Calculated properties

We ran DFT-LDA on tetragonal MgAg2TiSe4 (space group I-4) (remark: doubtful) and found that its conduction-band effective mass is 0.94 mₑ. When tetragonal Ta3Si2 (space group P4/mbm) is calculated with DFT (PBEsol), the V/N is 15.4 Å³ per atom.